According to HSE06 on r2SCAN geometries, an O atom (bonded to 2 In and 1 Ga; 3.09 Å from the defect) at an O vacancy holding one H (charge -1; as H on metal; the missing O was bonded to 3 In and 1 Ga; nearest metals In at 2.0 Å, Ga at 2.1 Å, In at 2.2 Å, In at 2.4 Å and Ga at 3.2 Å) in amorphous In-Ga oxide (In:Ga = 1:1) (remark: such values missed their lab check; a learned potential made the glass; it may ionize in a larger cell; metals trap two of the electrons, and in HSE06 such forms are almost never as stable as charge +1) has a C_Q(¹⁷O) of 5.82 MHz. At the HSE06 on r2SCAN geometries level, an O atom (bonded to 1 Ga and 2 Zn; to 1 In, 1 Ga and 2 Zn without the defect; 3.02 Å from the defect) at an O vacancy (charge 0; the missing O was bonded to 1 In and 2 Zn; nearest metals In at 2.0 Å, Zn at 2.2 Å, Zn at 2.6 Å, Ga at 3.1 Å and Ga at 3.3 Å) in amorphous InGaZnO4 of low density (4.75 g/cm³) (remark: such values missed their lab check; a learned potential made the glass; includes a lasting rearrangement of the glass) shows a C_Q(¹⁷O) of 4.08 MHz. According to HSE06 on r2SCAN geometries, an O atom (bonded to 1 In and 3 Zn; 3.15 Å from the defect) at an O vacancy (charge +2; the missing O was bonded to 1 In and 3 Zn; nearest metals In at 2.3 Å, Zn at 2.4 Å, Zn at 2.5 Å, Zn at 2.7 Å and Zn at 3.3 Å) in amorphous In-Zn-O with In:Zn = 1:2 (remark: such values missed their lab check; a learned potential made the glass) has a C_Q(¹⁷O) of -2.08 MHz. According to r2SCAN with semicore states, an O atom (bonded to 2 In and 2 Zn at 2.02 to 2.24 Å) in amorphous In-Ga-Zn oxide (In:Ga:Zn = 4:2:3) (defect-free, quenched sample 4) (remark: such values missed their lab check; a learned potential made the glass; the sign means little, as η is near 1) has a C_Q(¹⁷O) of -2.62 MHz. According to LAK on r2SCAN geometries, an O atom (bonded to 1 In, 1 Ga and 2 Zn; 3.31 Å from the defect) at interstitial H (charge -1; as H on metal; nearest metals In at 1.7 Å, Ga at 2.6 Å, Zn at 2.7 Å, Ga at 2.8 Å and Zn at 3.1 Å) in amorphous In-Ga-Zn oxide (In:Ga:Zn = 2:1:3) (remark: such values missed their lab check; a learned potential made the glass; usually not the lowest form at this charge; includes a lasting rearrangement of the glass) has a C_Q(¹⁷O) of -1.00 MHz. At the r²SCAN level, an O atom (bonded to 1 In and 2 Ga; 3.97 Å from the defect) at an O vacancy (charge +2; the missing O was bonded to 2 In, 1 Ga and 1 Zn; nearest metals In at 2.1 Å, Ga at 2.2 Å, Zn at 2.5 Å, Zn at 3.6 Å and In at 3.6 Å) in a-InGaZnO (In:Ga:Zn = 1:3:2) (remark: such values missed their lab check; a learned potential made the glass) shows a C_Q(¹⁷O) of 5.90 MHz and a ηQ of 0.42. At the LAK on r2SCAN geometries level, an O atom (bonded to 1 In, 1 Ga and 2 Zn; 3.15 Å from the defect) at an O vacancy (charge +2; the missing O was bonded to 1 In, 1 Ga and 2 Zn; nearest metals In at 2.2 Å, Zn at 2.6 Å, Zn at 2.8 Å, Ga at 2.9 Å and Zn at 3.0 Å) in a-InGaZnO (In:Ga:Zn = 5:1:6) (remark: such values missed their lab check; a learned potential made the glass; the structure isn't a minimum in HSE06) shows a C_Q(¹⁷O) of 2.60 MHz. At the r²SCAN level, an O atom (bonded to 2 In, 1 Ga and 1 Zn; 3.46 Å from the defect) at interstitial H (charge -1; as a hydroxyl; nearest metals Zn at 2.3 Å, Ga at 2.4 Å, Ga at 2.4 Å, In at 2.8 Å and In at 2.9 Å) in a-InGaZnO (In:Ga:Zn = 2:2:1) (remark: such values missed their lab check; a learned potential made the glass; it may ionize in a larger cell; metals trap two of the electrons, and in HSE06 such forms are almost never as stable as charge +1) shows a C_Q(¹⁷O) of -2.81 MHz and a ηQ of 0.06. At the r2SCAN with semicore states level, an O atom (bonded to 2 Ga and 1 Zn at 1.80 to 1.98 Å) in a-InGaZnO (In:Ga:Zn = 3:1:2) (defect-free, quenched sample 1) (remark: such values missed their lab check; a learned potential made the glass) shows a C_Q(¹⁷O) of -4.98 MHz. At the HSE06 on r2SCAN geometries level, an O atom (bonded to 3 Ga; 2.67 Å from the defect) at an O vacancy holding two H (charge 0; as two H on metals; the missing O was bonded to 3 Ga; nearest metals Ga at 1.6 Å, Ga at 1.8 Å, Ga at 2.7 Å, Ga at 2.8 Å and Ga at 3.4 Å) in amorphous Ga2O3 (remark: such values missed their lab check; a learned potential made the glass) shows a C_Q(¹⁷O) of 4.86 MHz. At the r2SCAN with semicore states level, an O atom (bonded to 1 In and 2 Ga at 1.83 to 2.16 Å) in amorphous In-Ga-O with In:Ga = 1:5 (defect-free, quenched sample 1) (remark: such values missed their lab check; a learned potential made the glass) shows a C_Q(¹⁷O) of 4.61 MHz.